{"formula": "aqueous H₂O₂/F⁻ oxidation of the Si-H bond, with Si(SiH₃)(OH)₂-H as a cluster model of silicon", "case": "3 extra explicit H2O, preassociated etchant at 1 mol/L, multistep oxidation", "xc": "r2SCAN-D4/SMD//B3LYP-D4", "remark": "this method missed its lab check", "relative Gibbs energy of the pre-reactive complex (25 °C, separated reactants as zero) [kJ/mol]": -4.4, "Gibbs free energy of the first transition state (Si-O bond formation and 2 H transfers) relative to the separated reactants at 25 °C [kJ/mol]": 80.2, "ΔG of the adduct intermediate with respect to the separate reactants at 25 °C [kJ/mol]": 30.9, "relative free energy of the second TS (reference: separated reactants), H–O bond forming as the Si–H and O–O bonds break, with 2 H transfers, 25 °C [kJ/mol]": 43.4, "Gibbs free energy of the product complex relative to the separated reactants at 25 °C [kJ/mol]": -442.6}
{"formula": "non-crystalline InGaZnO₄ formed by cooling at 3 kelvin per picosecond", "case": "In atom (bonded to 6 O; 3.87 Å from the defect) at an O vacancy with one H 2.3 Å away (charge -1; as H on metal; the missing O was bonded to 2 In and 1 Ga; the metals nearest to the vacant site are Ga at 1.4 Å, In at 1.8 Å, In at 2.2 Å, Ga at 3.3 Å and Zn at 3.5 Å)", "xc": "LAK on r2SCAN geometries", "remark": "such values missed their lab check, which had only other elements; a learned potential made the glass; metals trap two of the electrons, and in HSE06 such forms are almost never as stable as charge +1", "¹¹⁵In nuclear quadrupole coupling constant (C_Q) [MHz]": 122}
{"formula": "Si(100)-p(2×2), bare, with buckled dimers", "case": "reaction Zr(NEtMe)4 → Zr(NEtMe)3* + NEtMe* (dissociative adsorption), in-plane supercell area of 1.18 nm²", "xc": "HSE06-D3(BJ)//r2SCAN+rVV10", "remark": "r2SCAN+rVV10 missed its lab check on barriers; a higher saddle may lie on the way; crowded by its periodic images; the saddle covers only a later part of the step; the saddle covers only part of the step", "reverse activation barrier E_a,r [eV]": 0.25}
{"formula": "O vacancy near the a-SiO₂/monolayer-MoS₂ interface", "case": "layer: amorphous SiO₂, distance from interface 2: 7.3 Å, bonded atoms: 2 Si", "xc": "HISS", "remark": "one site in one model; not converged with the cell's size; the same calculation in HSE06 missed its lab check", "defect effective U parameter centered on charge state +1 [eV]": -2.49}
{"formula": "tetragonal (P42/nmc) ZrO₂ co-doped with 3.12 at.% Ba and 3.12 at.% W (cation basis)", "case": "no applied stress, one SQS realization with cell contents Zr₃₀BaWO₆₄", "xc": "DFT (LDA)", "remark": "not checked against measurements", "mean optical dielectric constant": 5.59}
{"formula": "diamond-cubic Ge", "sg": "Fd-3m", "case": "vanadium (V, which isn't a vacancy) on Ge's site, at the measured lattice, charge -1, spin 1, about Td symmetry, nucleus: Ge with 4 Ge at 2.45 Å, 8.0 Å from the atom with the most spin, mean of 12 alike", "xc": "DD-PBE0 on HSE06 geometries", "remark": "the isotropic part lacks core polarization", "⁷³Ge isotropic HF parameter a [MHz]": 0.52, "⁷³Ge anisotropic hf coupling A_aniso (A∥ = A_iso + 2A_aniso) [MHz]": 0.06}
{"formula": "gas-phase oxidative addition Ir(EtCp)(CO) + Si2H6 → Ir(EtCp)(SiH3)2(CO)", "xc": "PBE0-D3(BJ) on a saddle from the learned potential OrbMol-v2", "remark": "not checked against measurements; DFT didn't confirm this saddle; strong spin-orbit coupling is left out", "E(TS) − E(separated reactants), triplet path [kJ/mol]": -27.3}
{"formula": "CH3CH(CH2)CH3 adsorbed on Al/Ru-terminated RuAl(110)", "xc": "rev-vdW-DF2", "remark": "this method missed its lab check", "ΔE_form (ref. CH₄(g) and H₂(g)) [eV]": 1.79}
{"formula": "monoclinic Ga₂O₃", "case": "point defect P_O, 3-coordinate O site, mean O–Ga bond length 1.87 Å, spin-only moments 1 μB (charge +2) and 0 μB (charge +1), charge +2 in a higher-lying local minimum", "xc": "DFT (r2SCAN)", "remark": "one charge is never the lowest (negative U); such barriers missed their lab check, and real ones can be far lower", "E_b,n (classical, CC diagram, q = +2 before capture) [eV]": 0.56}
{"formula": "Si(OH)₃-N(CH₃)SiH₃ cluster (model of SiCN) at the intermediate of Si-N bond scission by H₃O⁺ acid hydrolysis in water", "case": "3 further explicit waters, etchant at 1 mol/L, associative path; at this point: adduct", "xc": "B3LYP-D4/C-PCM", "interatomic distance r(Si-N) for the bond to the departing group [Å]": 1.951}
{"formula": "gas-phase dissociative electron attachment e⁻ + Mg(EtCp)(OH) → Mg(OH)⁻ + EtCp", "xc": "CCSD(T)//ωB97X-D3(BJ)", "remark": "not checked against measurements", "thermodynamic threshold energy at 0 K [eV]": 2.36}
{"formula": "amorphous In-Ga mixed oxide with a molar In-to-Ga ratio of 1:5", "case": "In atom (bonded to 6 O; 3.52 Å from the defect) at an O vacancy holding one H (charge -1; as H on metal; the missing O was bonded to 3 Ga; nearest metals Ga at 2.0 Å, Ga at 2.2 Å, Ga at 2.2 Å, Ga at 3.4 Å and In at 3.5 Å)", "xc": "DFT (r2SCAN)", "remark": "such values missed their lab check, which had only other elements; a learned potential made the glass; it may ionize in a larger cell; metals trap two of the electrons, and in HSE06 such forms are almost never as stable as charge +1", "¹¹⁵In nuclear quadrupole coupling constant (C_Q) [MHz]": 141, "EFG asymmetry parameter η": 0.36}
{"formula": "gas-phase proton-transfer reaction MoOCl₃F + HF → MoOCl₂F₂ + HCl", "xc": "PBE0-D3(BJ)//ωB97X-D3(BJ)", "remark": "the same calculation in ωB97M-V missed its lab check on transition metals' reaction enthalpies", "reaction enthalpy ΔH_r (298 K) [kJ/mol]": -11.6}
{"formula": "an extra Ge atom in amorphous Zr2Al2O7", "case": "charge +2, Fermi level at mid-gap, mean over cells' lowest sites", "xc": "HSE06 on r2SCAN geometries", "remark": "not checked against measurements; a learned potential made the glass", "solution energy with a gas-phase Ge atom as reference [eV]": -2.95}
{"formula": "α-cristobalite SiO2(101) with 4.9 single silanols per nm²", "case": "reaction O-Ta(OEt)4* + H2O → O-Ta(OH)(OEt)3* + EtOH (co-reactant's ligand exchange; following O-H* + Ta(OEt)5 → O-Ta(OEt)4* + EtOH; the grafted Ta is bonded to one O and one OH of the surface), 1.63 nm² cell", "xc": "r2SCAN+rVV10", "saddle-point distance R(Ta···O) of the bond formed in the reaction [Å]": 2.13, "H-O distance at the transition state (a bond that the reaction forms, shorter of two) [Å]": 1.05, "H-O distance at the transition state (a bond that the reaction forms, longer of two) [Å]": 1.27, "interatomic O-H distance at the TS for the shorter of two bonds that break [Å]": 1.13, "transition-state O-H bond length, longer of the two bonds broken [Å]": 1.47, "saddle-point distance R(Ta···O) of the bond broken in the reaction [Å]": 2.23}
{"formula": "Au(100) surface carrying 0.7 adsorbed iodine atoms per nm², with no termination before adsorption", "case": "surface area of 1.34 nm² per cell", "xc": "r2SCAN+rVV10", "mean Bader charge per added iodine atom bonded to 2 Au [e]": -0.12, "average I–Au distance for added I with 2 bonded Au neighbours [Å]": 2.724}
{"formula": "zinc-blende GaAs", "case": "Ga_As-Te_As, minimum-energy configuration at every charge state", "xc": "hybrid DFT (HSE06)", "remark": "the spin is unsure", "donor level (+/0) above E_v [eV]": 0.27, "pressure coefficient of the (+1/0) charge transition level with respect to the valence band edge [meV/GPa]": -26, "pressure derivative of the (+1/0) level depth below the conduction-band minimum [meV/GPa]": 143}
{"formula": "amorphous HfO₂ with 6.7 F atoms/nm²", "case": "surface Hf atom (bonded to 5 O and F, and to N of the adsorbate; 3.4 Å below the adsorbate-free surface's top heavy atom) beside intact adsorbed NF3, surface concentration Γ = 0.84 nm⁻²", "xc": "r2SCAN ΔSCF on r2SCAN+rVV10 geometries", "remark": "its lab check passed, but had no case like this; one small patch, and a learned potential made the glass; the surface is metastable, as it has a lower form; at best metastable, as a reacted form is lower; less sure for a transition metal in a compound", "Hf 4f7/2 CLS relative to the substrate component [eV]": 0.68, "initial-state contribution to the substrate-referenced hafnium 4f7/2 binding-energy shift [eV]": 0.57, "final-state contribution to the Hf 4f7/2 core-level shift relative to the substrate peak [eV]": 0.11}
{"formula": "regular Ge-Ge bond with added H near the GeO₂/Ge(001) interface (model 2)", "case": "at a depth of 0.0 Å in the Ge from interface 1", "xc": "DFT (r2SCAN)", "remark": "one site in one model; shallow levels aren't counted; the passivant doesn't stay bonded at the defect", "most stable charge state over the full Ge bandgap [e]": 1}
{"formula": "the gas-phase oxidative addition IrH(CO)3 + CH3OH → IrH2(CH3O)(CO)3", "xc": "transition-state theory with Eckart tunneling on ωB97M-V//ωB97X-D3(BJ)", "remark": "this method missed its lab check on rates; may be far slower at low pressure", "log10 of the high-pressure-limit rate constant (cm³ molecule⁻¹ s⁻¹) at 100 °C": -31.8, "log10 of the high-pressure-limit rate constant (cm³ molecule⁻¹ s⁻¹) at 200 °C": -28.3, "log10 of the high-pressure-limit rate constant (cm³ molecule⁻¹ s⁻¹) at 300 °C": -25.9, "log10 of the high-pressure-limit rate constant (cm³ molecule⁻¹ s⁻¹) at 400 °C": -24.2}
{"formula": "GaN(0001) at an Cl coverage of 3/4 relative to the outermost Ga atoms", "case": "one impact of a neutral 15 eV Ar atom, impinging along the normal 0.1 Å from the top atom (Cl), path 0.13 Å from Cl raised 2.1 Å above the top and 0.40 Å from Ga at the top, 0 K substrate", "xc": "r2SCAN molecular dynamics", "remark": "not checked against measurements; one trajectory, not a mean", "number of unrestored bonds in the slab between the remaining atoms, after relaxing": 6, "number of new bonds in the slab between the atoms that remain, after relaxing": 6}
{"formula": "hexafluoroacetylacetone (enol) adsorbed on hydroxylated rutile SnO2(110), with 4.7 terminal OH and 4.7 bridging OH per nm²", "case": "molecular adsorption, coverage 0.78 nm⁻²", "xc": "r2SCAN+rVV10", "remark": "not checked against measurements; depends on the slab's thickness", "adsorption energy (negative if bound) [eV]": -0.86}
{"formula": "As vacancy with extra O near the As-terminated In₀.₅Ga₀.₅As(001)/Al₂O₃ interface", "case": "1.1 Å below the upper Al₂O₃/As-terminated In₀.₅Ga₀.₅As(001) interface (interface 1), in the In₀.₅Ga₀.₅As", "xc": "hybrid DFT (HSE06)", "remark": "one site in one model; shallow levels aren't counted; includes a wider rearrangement of the stack", "most stable defect charge state with the Fermi energy at the valence-band maximum of In₀.₅Ga₀.₅As [e]": 1, "equilibrium charge state with E_F at the conduction band edge of In₀.₅Ga₀.₅As [e]": -1}
{"formula": "monoclinic ZrO2", "sg": "P21/c", "case": "Zn on Zr's site, net spin 0 μB at charge 0 and 1 μB at charge -1", "xc": "hybrid DFT (HSE06)", "remark": "one charge is never the lowest (negative U); one vibration describes it poorly; the host also self-traps holes; from an extrapolated curve; such barriers missed their lab check, and real ones can be far lower", "Marcus barrier for hole capture in charge state -1 [eV]": 0.24}